Simulation summary

Within HSE06@PBE, the (010) surface of Li4AlTaO6 in Amm2 (15.5 Å film) is found to have a calculated E_g^dir of 5.459 eV.
A neutral Si vacancy (site 1 of 5) in Si5C in P-6m2 (36-atom cell) was studied in r2SCAN, where its average outward displacement of the defect's nearest neighbors equals 0.453 Å and its maximum host-atom displacement equals 0.761 Å.